Computed values

Compound & Case & Functional & Remark & Quadrupole coupling C_Q of ¹⁷O [MHz] \\
\hline
low-density a-InGaZnO$_{4}$ model with ρ = 5.53 g·cm⁻³ & O atom (bonded to 1 In, 1 Ga and 2 Zn at 1.87 to 2.21 Å), pristine, quenched model 4 & r2SCAN with semicore states & such values missed their lab check; a learned potential made the glass & -2.01 \\